Simulation summary

SnLa₂Te [I4₁/amd, #141], (1 0 0) slab / r2SCAN meta-GGA / surface energy: 0.5 J/m²
Zn₂HfGe [P4/mmm, #123], (1 1 1) slab / r2SCAN meta-GGA / surface energy: 1.1 J/m²
Zr2VAl3 [R-3m], (21-31) surface / GGA-PBEsol / surface energy: 2.0 J/m²
La₁₆Si₁₁Sb [P-4, #81], (1 1 0) slab / r2SCAN meta-GGA / surface energy: 1.0 J/m²
Ag₄Ba [C2/m, #12], (1 0 3) slab / r2SCAN meta-GGA / surface energy: 0.7 J/m²
BaSiO₃ [R-3m, #166], (01-12) slab / r2SCAN meta-GGA / surface energy: 0.5 J/m²
LaZr5N4 [C2/m], (100) surface / r2SCAN meta-GGA / surface energy: 1.1 J/m²
double perovskite IrMgCa₂O₆, (0 1 0) slab / r2SCAN meta-GGA / surface energy: 1.3 J/m²
Ag₂SrSiS₄ [I222, #23], (1 0 0) slab / r2SCAN meta-GGA / surface energy: 0.4 J/m²
Mn3Fe9Co [P1], (012) surface / r2SCAN meta-GGA / surface energy: 2.5 J/m²
Rh₄Ni₅ [I4/mmm, #139], (3 0 1) slab / r2SCAN meta-GGA / surface energy: 2.0 J/m²
Y16Al15RhO48 [P-1], (121) surface / r2SCAN meta-GGA / surface energy: 1.7 J/m²